DFT results

α-quartz SiO2(0001) with 9.7 geminal silanols per nm², band of the bend of OH bonded to Si (the higher in wavenumber of 2 such; 3 modes per cell) at the reacting site after the step O-H* + HfCl4 → O-HfCl3* + HCl, cell area 1.4 nm² by r2SCAN+rVV10 (remark: the product may have lower forms) → share of the assigned vibration in the band 69 %